We ran PBEsol on Li3UO4 [I4/mmm] and found that its highest spin moment of any atom is 0.782 μ_B.

When Ca4Bi2AsPO12 [Cm] is calculated with PBEsol, the bulk modulus B is 70 GPa.

We ran r2SCAN on the (11-20) surface of BaIrPtO6 [P312] (10.6 Å film) and found that its IP is 5.67 eV.

We ran PBEsol+SOC on MoCo8 [I4/mmm] (remark: doubtful) and found that its mean density of states in a window of roughly ±0.2 eV centred on E_F is 1.271 states/eV per atom, its highest spin moment of any atom is 1.254 μ_B and its magnitude of the largest atomic orbital magnetic moment is 0.055 μ_B.

When a neutral Na vacancy in Rb2NaAlH6 [Fm-3m] (40-atom cell) is calculated with r2SCAN, the average outward relaxation of the first-neighbor shell around the defect is 0.073 angstrom and the maximum host-atom displacement is 0.095 angstrom.

When the (100) surface of Ga2BAs3 [I-4m2] (3.8 Å film) is calculated with HISS, the computed energy gap is 2.12 eV.

As measured, CeCu2In (Fm-3m) has an ordered moment of 0.1 μB (for Ce). When L21 CeCu2In is calculated with r2SCAN, the mean density of states in a window of roughly ±0.2 eV centred on E_F is 1.288 states/eV per atom, the Fermi-surface average of v_F is 1.910 10⁵ m/s, the spin polarization P close to the Fermi level is 58.41 % and the highest spin moment of any atom is 0.387 μ_B.

When S substituting for N (site 1 of 2) in Zr4AlN3 [P63/mmc] (1 in 18) is calculated with HSE06, the mean density of states in a window of roughly ±0.4 eV centred on E_F is 0.234 states/eV per atom.